Computed values

Calculations on O5Pr4Te (space group P-3m1) with r2SCAN yield a crystal density of 6.84 g/cm^3 and an energy above the lowest-energy combination of other phases of 64 meV per atom.
With r2SCAN, we obtain for Tl2CdGeS4 (space group I-42m) a bulk modulus K of 32 GPa.
With r2SCAN, we obtain for AlCaGaSi (space group P-3m1) a net spin moment of 0.00 Bohr magnetons per atom.
With r2SCAN+rVV10, we obtain for Si2O3Cl2 (space group C2) a bulk modulus K of 10 GPa.
With r2SCAN, we obtain for the (100) C8Ge3Mo6Ti2V2Zn surface (space group Aem2) (slab: large) an E_ads(F) from r2SCAN of -0.31 eV.
With r2SCAN, we obtain for KBa3Sn2TaO10 (space group I4mm) a crystal density of 6.81 g/cm^3, an energy above the lowest-energy combination of other phases of 7 meV per atom and a crystal binding energy relative to isolated atoms of 5.61 eV/atom.
Calculations on the (12-30) surface of NaMo3Se3 (space group P63/m) with r2SCAN+rVV10 (remark: perhaps lowered by a distortion) yield a surface energy γ of 0.36 J m⁻².
With r2SCAN, we obtain for Zr6Sn2C5 (space group P-3m1) a crystal density of 6.90 g/cm^3, an energy above the lowest-energy combination of other phases of 22 meV per atom, a crystal binding energy relative to isolated atoms of 6.94 eV/atom and a total DOS at the Fermi energy of 0.18 per eV per atom.